Simulation summary

* CH2CHCHCO adsorbed on the Rh(211) surface: r2SCAN+rVV10//rev-vdW-DF2 (remark: the same calculation in rev-vdW-DF2 missed its lab check on binding energies; the slab's lower magnetic state isn't used) free energy of adsorption with harmonic vibrational contributions at 200 °C and 10 Pa -2.19 eV, free energy of adsorption with harmonic vibrational contributions at 300 °C and 10 Pa -1.89 eV, free energy of adsorption with harmonic vibrational contributions at 400 °C and 10 Pa -1.59 eV
* MoOI2 adsorbed on Si-terminated hexagonal MoSi2(10-11): RPBE//rev-vdW-DF2 (remark: the same calculation in rev-vdW-DF2 missed its lab check on binding energies) free energy of adsorption with harmonic vibrational contributions at 200 °C and 10 Pa -1.33 eV, free energy of adsorption with harmonic vibrational contributions at 300 °C and 10 Pa -1.01 eV, free energy of adsorption with harmonic vibrational contributions at 400 °C and 10 Pa -0.70 eV
* Zn(C2H5)2 adsorbed on the Mo(110) surface: r2SCAN+rVV10//rev-vdW-DF2 (remark: the same calculation in rev-vdW-DF2 missed its lab check on binding energies; some starts fell apart, so it may be short-lived) free energy of adsorption with harmonic vibrational contributions at 200 °C and 10 Pa -0.79 eV, free energy of adsorption with harmonic vibrational contributions at 300 °C and 10 Pa -0.53 eV, free energy of adsorption with harmonic vibrational contributions at 400 °C and 10 Pa -0.28 eV
* AlH2F adsorbed on the Ru(0001) surface: r2SCAN+rVV10//rev-vdW-DF2 (remark: the same calculation in rev-vdW-DF2 missed its lab check on binding energies) free energy of adsorption with harmonic vibrational contributions at 200 °C and 10 Pa -2.77 eV, free energy of adsorption with harmonic vibrational contributions at 300 °C and 10 Pa -2.52 eV, free energy of adsorption with harmonic vibrational contributions at 400 °C and 10 Pa -2.28 eV
* cyclo[CH(SiI3)CHCHCHCH] adsorbed on Si-terminated C49-TiSi2(021) (axes a < c < b): r2SCAN+rVV10//rev-vdW-DF2 (remark: the same calculation in rev-vdW-DF2 missed its lab check on binding energies) free energy of adsorption with harmonic vibrational contributions at 200 °C and 10 Pa 0.06 eV, free energy of adsorption with harmonic vibrational contributions at 300 °C and 10 Pa 0.38 eV, free energy of adsorption with harmonic vibrational contributions at 400 °C and 10 Pa 0.71 eV